Crystal	Space group	Functional	Remark	Result
Al2 Ba1 O6 Zr1	R32	PET-OMAD-S (machine-learned potential)	without LO-TO splitting	top zone-centre optical mode 744 cm-1
MgScSe2I	P2/m	PBEsol	-	lowest Γ-point phonon frequency excluding acoustic modes (imaginary reported as negative) -103.3 cm-1